crystal	space group	functional	band centre from the Fermi level (filled shells, Sb 5s) [eV]	electrons per atom (filled shells, Sb 5p)	band centre from the Fermi level (filled shells, Sb 5p) [eV]	electrons per atom (filled shells, Te 5s)	band centre from the Fermi level (filled shells, Te 5s) [eV]	electrons per atom (filled shells, Te 5p)
Ag1 Sb2 Sn1 Te4	No. 10	r²SCAN+rVV10	-9.41	2.9	-3.98	1.8	-11.95	4.3